## hydrolysis of the Y–O bond in the Y2O3 cluster model Y(OH)2(H2O)-OY(OH)2(H2O) by H2O in aqueous solution, pure-water hydrolysis, 3 explicit water molecules added
r²SCAN-D4/SMD//B3LYP-D4 results
remark: this method missed its lab check; the change with temperature is unreliable; the metal has fewer neighbors than in many solids, so may react far more easily than its film; the metal may hold too few waters; ωB97M-V's barriers on metals are below measured ones; forms with a further bridge, which can be much lower, were left out
base-10 logarithm of the per-bond Eyring rate (s⁻¹) in neat water at 80 °C: 8.1
base-10 logarithm of the per-bond Eyring rate (s⁻¹) in neat water at 160 °C: 8.7

## monoclinic zirconia, C-on-O substitution neighboring a N-on-O substitution, charge 0, spin 1/2, on the O site with 4 Zr at a mean 2.21 Å and the O site with 3 Zr at a mean 2.09 Å, about C1 symmetry, nucleus: Zr with 5 O at 2.05 to 2.20 Å, 1 N at 2.11 Å and 1 C at 2.17 Å, 2.11 Å from the atom with the most spin
HSE06 results
remark: this charge is never the stable one
N↑ − N↓ in the atom's Voronoi cell: -0.001 electrons
PAW-sphere s spin population of the atom: -0.001 electrons
d-projected spin magnetization within the atom's PAW sphere: -0.002 electrons
f-orbital spin population in the atom's PAW sphere: 0.001 electrons